Calculated properties

* pristine (111) facet of Ni, ordered monolayer of the thiol C11H22S (R-SH → RS* + ½ H2, R = undec-10-enyl), surface density 4.81 molecules per nm², 1 in each cell: r2SCAN+rVV10 on rev-vdW-DF2 geometries (remark: not checked against measurements; uncertain by about 0.2 μB) change in the ferromagnetic slab's spin moment on coating -0.6 μB per molecule